Simulation summary

InGaZnO4 in the amorphous phase, Zn atom (with a share of the trapped electrons; neighbours O at 1.99, 2.00 and 2.02 Å; nearest metal Ga at 2.44 Å; 1.86 Å from the defect) at an O vacancy with one H 3.4 Å away (charge -1; as H on metal; the missing O was bonded to 3 In and 1 Ga; the metals nearest to the vacant site are Ga at 1.5 Å, Zn at 1.9 Å, Ga at 2.2 Å, Zn at 3.2 Å and Ga at 3.3 Å) by r2SCAN (remark: such values missed their lab check; a learned potential made the glass; metals trap two of the electrons, and in HSE06 such forms are almost never as stable as charge +1) -> ⁶⁷Zn quadrupole coupling C_Q (eQV_zz/h) -18.1 MHz, EFG asymmetry parameter η 0.48
Ba-doped tetragonal (P42/nmc) Hf0.5Zr0.5O2 with Ba on 3.12% of cation sites and compensating vacancies on 1.56% of O sites, in-plane lattice fixed to the polar phase's (111) plane at -3% biaxial strain, most stable orientation of this phase, one Zr16Hf15BaO63 special quasirandom structure by LDA (remark: the same calculation in r2SCAN+rVV10 missed its lab check; the tetragonal cell is distorted, and is tetragonal only on average) -> total energy difference with respect to the Pca2_1 ferroelectric film -27.4 meV per formula unit
CHCHCCHCH(ads) → CHCHCCH(ads) + CH(ads) on Ir(100) by optB88-vdW//rev-vdW-DF2 (remark: the same calculation in rev-vdW-DF2 missed its lab check) -> activation energy from the adsorbed reactant 1.44 eV
the reactant complex of the gas-phase protolysis GeH2(OH)2 + H2O → GeH(OH)3 + H2, singlet by r2SCAN-D4//ωB97X-D3(BJ) (remark: not checked against measurements) -> ΔH(298 K) relative to separated reactants -30.7 kJ/mol
4H-SiC [P63mc], Mg on Si's site next to vanadium (V, which isn't a vacancy) on Si's site, in its lowest form at each charge by r2SCAN (remark: not checked against measurements) -> lowest principal elastic dipole moment at charge 0 (positive sign: defect expands the lattice) 9.3 eV, intermediate principal elastic dipole component, charge 0 (sign convention: positive = expansive) 12.8 eV, P_1 in the 0 charge state (elastic dipole principal values ordered P_1 ≥ P_2 ≥ P_3, positive for dilatation of the crystal) 18.4 eV
zincblende Si0.5Ge0.5, cobalt atom occupying a silicon lattice site, an ordered alloy, charge 0, spin 1/2, about C3v symmetry, nucleus: Ge with 1 Co at 2.35 Å and 3 Si at 2.40 Å, 2.35 Å from the atom with the most spin by DD-PBE0 on HSE06 geometries (remark: may be spin-contaminated; the isotropic part lacks core polarization) -> isotropic hyperfine coupling A_iso of the ⁷³Ge nucleus -36.0 MHz, anisotropic ⁷³Ge hyperfine coupling constant b (A∥ = a + 2b) -3.82 MHz
oxygen vacancy near the a-ZrO2/a-Al2O3 interface, 0.9 Å into the amorphous Al2O3 from interface 1, total charge 0, reaction: the O vacancy + H2 → 2 H on its cations by r2SCAN (remark: one path at one site in one model; only H's modes are counted; not checked against measurements) -> zero-point energy contribution to the forward reaction barrier for hydrogen (¹H) -0.043 eV, zero-point correction to the forward migration or reaction barrier for ²H -0.030 eV, ΔZPE‡_rev (H) -0.019 eV, zero-point energy correction to the reverse barrier for deuterium -0.014 eV, zero-point vibrational energy (ZPVE) correction to the energy of reaction, with H -0.023 eV, ZPE correction to ΔE_rxn with D in place of H -0.017 eV
MoN [Pnma], O_{i} migration, O kicks out a host N in its rest configuration, highest-energy saddle point for 3D diffusion, 1×N around O, displaced host N by r2SCAN -> minimum O-N distance 1.35 angstrom, distance from O to the nearest ideal N lattice site (vacant) 0.71 angstrom
MgZnSe2 [P-4m2], H on Se's site, an ordered alloy, with the pure elements as reservoirs by HSE06 (remark: not checked against measurements) -> formation energy with the Fermi level at midgap 2.71 eV, preferred defect charge q with the electron chemical potential at mid-gap 1 e, defect formation energy ΔH_D,q (q = +1, E_F = E_V) 1.23 eV, defect formation energy ΔH_D,q (q = -1, E_F = E_V) 6.26 eV
bare (10-10) face of AlN, C atom (in C2H6N; bonded to 3 H and N; C-N 1.42 Å) of the adsorbed product of the step Ti(NMe2)4 → Ti(NMe2)3* + NMe2*, coverage 1.08 × 10¹⁴ cm⁻² by r2SCAN on r2SCAN+rVV10 geometries (remark: the product may have lower forms) -> atoms-in-molecules (AIM) charge on C in the ground state 0.41 e, Q_Bader of C (final state, incl. core-hole charge) -0.73 e, Bader electrons gained by the adsorbate upon core-hole creation (overestimates the charge transfer) 0.17
reaction of SiHCl2I with HI to form SiHClI2 and HCl in the gas phase by ωB97M-V//ωB97X-D3(BJ) (remark: this method missed its lab check on activation energies) -> activation enthalpy ΔH‡ at 298 K for the singlet pathway from isolated reactants 164.9 kJ/mol
O-adsorbed Ag(100) (θ = 6.0 O/nm², initially adsorbate-free surface), removal of one surface atom as Ag(g), surface unit cell of 1.33 nm² by r2SCAN+rVV10 (remark: not checked against measurements; an upper bound) -> lowest-energy removal cost among the sites examined, any ligands taken off the surface 3.42 eV
the aqueous oxidation of the Si-Ge bond of Si(OH)2-Ge on an edge of a ten-atom cage cut from silicon and capped with H, as on a (100) face, with Si elsewhere (a cluster model of SiGe) by peracetic acid, 3 further explicit waters, etchant at 1 mol/L, multistep oxidation by LC-ωPBE-D3(BJ)/SMD//B3LYP-D4 (remark: this method missed its lab check; ωB97M-V's barriers for Ge and SiGe are far above those from measured etch rates) -> Gibbs free energy of activation ΔG‡ at 25 °C for the greatest climb from the reactants or any previously reached minimum 85.7 kJ/mol, per-bond log10 TST rate (rate in s⁻¹) for 1 M etchant at T = 25 °C -2.2
amorphous In-Ga-O with In:Ga = 1:2, O atom (bonded to 1 In and 2 Ga; 2.91 Å from the defect) (the lower in coupling of 2 such) at an O vacancy (charge 0; the missing O was bonded to 1 In and 2 Ga; nearest metals Ga at 1.5 Å, In at 1.5 Å, Ga at 2.5 Å, Ga at 3.3 Å and In at 3.4 Å) by r2SCAN (remark: such values missed their lab check; a learned potential made the glass) -> oxygen-17 quadrupolar coupling C_Q -4.33 MHz, EFG asymmetry parameter η 0.80
the gas-phase abstraction ScCp2Cl + SiH3 → ScCp2 + SiH3Cl by ωB97M-V//ωB97X-D3(BJ) (remark: this method missed its lab check on transition metals' reaction enthalpies) -> 298 K reaction enthalpy 18.8 kJ/mol, Gibbs free energy change for the reaction at 100 °C and 1 bar 17.8 kJ/mol, Gibbs free energy change for the reaction at 200 °C and 1 bar 18.2 kJ/mol, Gibbs free energy change for the reaction at 300 °C and 1 bar 18.7 kJ/mol, Gibbs free energy change for the reaction at 400 °C and 1 bar 19.3 kJ/mol
the gas-phase ligand exchange InH(CH3)2 + SiH4 → InH2(CH3) + SiH3CH3 by transition-state theory with Eckart tunneling on ωB97M-V//ωB97X-D3(BJ) (remark: not checked against measurements) -> log10 P_rxn (per collision, T = 100 °C, high-pressure limit) -22.3, log10 P_rxn (per collision, T = 200 °C, high-pressure limit) -18.5, log10 P_rxn (per collision, T = 300 °C, high-pressure limit) -16.0, log10 P_rxn (per collision, T = 400 °C, high-pressure limit) -14.2
extra Co atom in low-density amorphous SiO2, 0 charge state, average over supercells by r2SCAN (remark: the glass is a bond-switching model; an electronic state is unsure) -> Q_Bader(Co) at the saddle point of the migration path 0.21 e, total magnetic moment at the transition state of migration 2 μ_B, d_NN(Co) at the migration transition state 2.21 angstrom, strain energy of the amorphous host at the migration saddle point 0.26 eV
gas-phase dissociative ionization e⁻ + TaCl4(NHMe) → TaCl4⁺ + NHMe + 2 e⁻ by CCSD(T)//ωB97X-D3(BJ) (remark: not checked against measurements) -> thermochemical onset at 0 K 10.66 eV
H/Si(100)-(2×1) (1 ML, one H per dimer atom), C atom (in C5H12CuNO; bonded to 3 H and N; one of 2 alike) of the adsorbed product of the step Si-H* + Cu(dmap)2 → Si-Cu(dmap)* + Hdmap (dmap = 1-dimethylamino-2-propoxo), coverage 0.85 × 10¹⁴ cm⁻² by r2SCAN ΔSCF on r2SCAN+rVV10 geometries (remark: its lab check passed, but had no case like this; the product may have lower forms) -> C 1s binding energy (referenced to the vacuum level of the adsorbate-free surface, calibrated to one measured line) 290.64 eV
a-In–Ga–Zn–O with cation ratio In:Ga:Zn = 1:3:2, In atom (bonded to 6 O; 2.93 Å from the defect) at interstitial H (charge -1; as a hydroxyl; nearest metals Zn at 2.7 Å, Ga at 2.7 Å, Ga at 2.9 Å, In at 2.9 Å and Ga at 3.2 Å) by HSE06 on r2SCAN geometries (remark: such values missed their lab check, which had only other elements; a learned potential made the glass; metals trap two of the electrons, and in HSE06 such forms are almost never as stable as charge +1) -> C_Q(¹¹⁵In) 278 MHz
polar Pca2₁ phase of HfO2 with 6.25 cat.% La and compensating vacancies on 1.56% of O sites, in-plane lattice fixed to the polar phase's (111) plane at +3% biaxial strain, most stable orientation of this phase, one Hf30La2O63 special quasirandom structure by HSE06 on r2SCAN+rVV10 geometries (remark: not checked against measurements) -> total energy difference with respect to the Pca2_1 ferroelectric film -0.3 meV per formula unit
aqueous cleavage of the Si-H bond of SiH2(CH3)-H (a cluster model of hydrogen-rich SiC or SiCO) by F⁻, explicit solvation by 3 further H2O, 1 mol dm⁻³ etchant, by an associative mechanism by ωB97M-V/SMD//B3LYP-D4 (remark: this method missed its lab check) -> G(reactant complex) − G(separated reactants) at 25 °C 30.9 kJ/mol, Gibbs free energy of the first transition state (Si-F bond formation) relative to the separated reactants at 25 °C 74.6 kJ/mol, ΔG(INT) vs. separated reactants (adduct, 25 °C) 65.8 kJ/mol, ΔG(TS2, Si–H cleavage + H transfer) vs. separated reactants at 25 °C 108.9 kJ/mol, free energy of the product complex with respect to the isolated reactants at 25 °C -15.8 kJ/mol
encounter complex in the gas-phase protolytic reaction of In(NH2)Cl2 with NH3 yielding In(NH2)2Cl and HCl, singlet spin state by PBE0-D3(BJ)//ωB97X-D3(BJ) (remark: not checked against measurements) -> ΔH(298 K) relative to separated reactants -103.7 kJ/mol
interstitial oxygen in amorphous indium gallium zinc oxide (In:Ga:Zn = 1:1:2), site whose relaxed q = 0 state is a peroxy group, bonds in Å: first O to Ga 1.93 and Zn 2.04, second O to Ga 1.89 and Zn 1.97 by DD-PBE0 (remark: a learned potential made the glass; not checked against measurements, and a related check on crystals missed; a single hole may be bound too weakly; one site in one model) -> (-2/-1) level's depth below the conduction band minimum 2.08 eV, (-2/-1) level relative to the valence band maximum 1.33 eV
reaction Ni(dmap)2* → Ni(dmap)* + dmap* on Al/Ni-terminated NiAl(110) precovered with 7.3 CH3 per nm², 1.64 nm² cell, dmap: 1-dimethylamino-2-propoxide by harmonic transition-state theory on RPBE//rev-vdW-DF2 (remark: only an estimate, as no saddle converged; may be too fast, as any rise to the separated fragments isn't counted; DFT didn't follow the whole path) -> log₁₀ of the reaction probability per gas-surface collision at 300 °C, without blocking by the layer -35.1
amorphous In-Zn-O with In:Zn = 1:2, O atom (bonded to 5 Zn; 3.06 Å from the defect) at interstitial H (charge -1; as H on metal; nearest metals Zn at 1.7 Å, Zn at 1.7 Å, Zn at 2.6 Å, Zn at 2.7 Å and Zn at 2.9 Å) by r2SCAN (remark: not checked against measurements; a learned potential made the glass; usually not the lowest form at this charge; includes a lasting rearrangement of the glass; without the cell's charged background, about 0.2 eV higher per unit of positive charge; with the core hole its sign may differ) -> O 1s XPS binding energy shift (initial-state approximation) referenced to the mean of all O sites in the defect-free film -0.26 eV, O 1s BE shift (initial state only, same atom, defective minus pristine) -0.18 eV
HfSiO4 [I41/amd], cobalt atom occupying a hafnium lattice site, N↑ − N↓ equivalent to 6 μB at q = +1 and 5 μB at q = 0 by r2SCAN (remark: the same atoms are lower as another defect; the spin is unsure; one charge would lose its carrier to a band; depends on the cell's size; from an extrapolated curve; such values missed their lab check) -> E(q = +1, R_eq of q = 0) − E(q = +1, R_eq of q = +1) 0.33 eV, Huang–Rhys factor for lattice relaxation after the charge-state change 0 → +1, evaluated in charge state +1 4.0
surface reaction PCH3* → CH3* + P* over θ-CuAl2(101) (Al/Cu termination) by rev-vdW-DF2 (remark: this method missed its lab check) -> activation energy from the adsorbed reactant 1.11 eV
clean (111) surface of copper, C atom (bonded to O and 3 C) of intact adsorbed tBuOH, coverage 1.14 × 10¹⁴ cm⁻² by PBEsol ΔSCF on r2SCAN+rVV10 geometries (remark: not checked against measurements; the hole is probably overscreened in this small cell) -> core-level C 1s binding-energy shift (relative to C bonded to O and 3 C in gaseous tBuOH, after adding the adsorbate-free surface's work function) -0.50 eV
the transition state of the gas-phase protolysis RhCp(CO)2 + PH3 → Rh(PH2)(CO)2 + CpH, singlet path by ωB97X-D3(BJ) -> incipient H–C bond distance 1.36 angstrom, Mayer bond order of the incipient H···C bond 0.46
Al(CH3)2 adsorbed on Al-terminated RuAl(100) precovered with 2.5 (EtCp) per nm², 1.61 nm² surface supercell by rev-vdW-DF2 (remark: the layer rearranges into a higher form than its reference, and a lower one may exist; an adsorbed state may be short-lived; the search may have missed a lower arrangement of the layer) -> minimum Al-Al bond length between adsorbate and surface 2.50 angstrom, nearest surface Ru distance from adsorbate Al 2.75 angstrom, nearest surface Al distance from adsorbate C 2.52 angstrom, d_max(Al-C) within the adsorbate 2.05 angstrom, d_max(C-H) within the adsorbate 1.11 angstrom
N vacancy near the interface of pseudomorphic Al0.25Ga0.75N on GaN(0001), 6.0 Å into the Al0.25Ga0.75N from interface 1, the Ga face, (0001), of GaN against Al0.25Ga0.75N, total charge +2, reaction: H in the N vacancy → the vacancy + H on a nearby anion by r2SCAN (remark: one path at one site in one model; only H's modes are counted; not checked against measurements) -> zero-point energy contribution to the forward reaction barrier for hydrogen (¹H) 0.005 eV, zero-point correction to the forward migration or reaction barrier for ²H 0.004 eV, ΔZPE‡_rev (H) -0.161 eV, zero-point energy correction to the reverse barrier for deuterium -0.114 eV, zero-point vibrational energy (ZPVE) correction to the energy of reaction, with H 0.166 eV, ZPE correction to ΔE_rxn with D in place of H 0.117 eV